optPBE-vdW run on Pb3SnO (space group Pm-3m) finished: density of states within about 0.4 eV of the Fermi level = 0.302 states/eV per atom
DFT-r2SCAN run on ScIn2Te4 (space group Imma) finished: lattice constant a = 8.612 Å, lattice constant b = 8.740 Å, lattice constant c = 12.55 Å, density = 5.519 g/cm³, mean distance to the nearest neighbour = 2.893 Å, mean distance from In to its 4 nearest neighbours = 2.937 Å
DFT-PBEsol run on BaMg₂P₂O₈ (space group R3̄) finished: bulk modulus = 73 GPa
DFT-HSE06 run on La₄YLuO₉ (lanthanum yttrium lutetium oxide) (space group Cm) finished: lattice constant a = 13.61 Å, lattice constant b = 3.881 Å, lattice constant c = 8.999 Å
DFT-r2SCAN run on GaAl₄As₂Sb₃ (1 0 0) (space group I4̄m2), 8.4 Å film finished: ionization energy = 5.1 eV
DFT-HSE06 run on CaNi₂P₄ (calcium nickel phosphide) (space group Fddd), (1 0 0) facet, 5.1 Å film finished: work function = 4.4 eV
DFT (LDA) run on Mn₃IrPt₁₁Ga intermetallic (space group P4mm) finished: density of states within about 0.4 eV of the Fermi level = 0.822 states/eV per atom, spin polarisation near the Fermi level = 34.43 %, largest spin moment on one atom = 3.577 μB
TM run on Zr4O (space group R-3), neutral Zr vacancy (14-fold site), 30-atom cell finished: density of states within about 0.4 eV of the Fermi level = 0.778 states/eV per atom
DFT (LDA) run on Pb₄SnSeTe₄ (112̄0) (space group R3̄m), 6.7 Å film finished: work function = 4.5 eV
MGGAC run on Nb₂Cu intermetallic, film with its surfaces parallel to the (101) planes, about 8 Å thick finished: computed band gap = 0.0 eV
DFT-r2SCAN run on Fe₃Ge₂ (iron germanide) (space group R3̄m) finished: magnetic moment = 1.3 μB per atom; vs expt.: Fe1.5Ge (alloy, Ni2In type, P63/mmc): saturation moment per atom 0.84 μB
r2SCAN+D3(BJ) run on Y₆ZrO₁₂ (yttrium zirconium oxide) (space group R3̄), neutral native oxygen interstitial, 38-atom cell, from the pure elements (remark: doubtful: it includes the strain energy of another functional's geometry) finished: formation energy = 0.4 eV
DFT-r2SCAN run on BaGa₃Al intermetallic (space group I4mm), (1 0 0) facet, 9.1 Å film finished: mean distance to the nearest neighbour = 2.823 Å, distance between the film's outermost nuclei = 7.242 Å, shortest distance between two atoms = 2.627 Å
DFT-HSE06 run on Mg₂YIn₃ intermetallic (space group Cmmm), (1 0 0) facet, 9.0 Å film finished: density of states within about 0.2 eV of the Fermi level = 0.520 states/eV per atom
DFT-r2SCAN run on PtBiS (platinum bismuth sulfide) (space group P2₁3), (0 0 1) facet, 9.4 Å film finished: density of states within about 0.2 eV of the Fermi level = 0.347 states/eV per atom
DFT-PBEsol run on MnFe₂Co₈Ni intermetallic (space group Cmm2) (remark: doubtful) finished: bulk modulus = 210 GPa